Computed values

compound; symmetry; case; observed; method; E_surf [J m-2]
antifluorite Mg₂Si(111) slab; -; -; -; r²SCAN+rVV10; 0.8
Y₄InTe₃(201) slab; Cmmm; -; -; r²SCAN+rVV10; 0.7
La₃Ga₄(213̄0) slab; R3̄; -; -; r2SCAN meta-GGA; 0.9
La₇YAg₈O₁₆(213) slab; P1̄; -; -; r2SCAN meta-GGA; 0.6
Mg₈Hg₃CdS₁₂(111̄) slab; P1; -; -; r2SCAN meta-GGA; 0.6
InIrO₄(010) slab; P2/c; -; -; r2SCAN meta-GGA; 1.2
Ca2Zn5Si; Amm2; (111) surface; -; r2SCAN meta-GGA; 1.0
Ti₆CO₂(0001) slab; P3̄1m; -; -; DFT (PBEsol); 2.1
Ni₃ZnB₂(112̄) slab; C2/m; nonmagnetic calculation; -; r2SCAN meta-GGA; 2.0
L12 CrPd3; Pm-3m; (221) surface; -; r2SCAN meta-GGA; 1.8
CaF2; Pnma; (011) surface; CaF2 (fluorite, Fm-3m): surface energy 0.45 J/m² (controlled cleavage); r2SCAN meta-GGA; 0.7
Pd₄Si(110) slab; Cmmm; -; -; r2SCAN meta-GGA; 1.5